According to r²SCAN+rVV10, an F atom (bonded to 2 W of the surface; one of 2 alike) of reacted XeF2 (split into Xe (on W) and 2 × F (on W)) on clean W(110) (adsorbed at a surface density of 0.88 × 10¹⁴ per cm²) (remark: other products may be lower) has a shortest F(adsorbate)–W(surface) bond length of 2.11 Å, a max. F-W bond length (adsorbate-substrate) of 2.13 Å and a height relative to the topmost heavy atom of the surface before adsorption of 1.6 Å.